compound	symmetry	theory	remark	GeSc2Te4–SnSc2Te4 mixing energy (I-4m2 endmembers as reference) [meV/atom]
SnGeSc4Te8	C222	DFT (PBEsol)	doubtful: it relaxed to a cell whose proportions differ from the given one's by over 8%	-2.131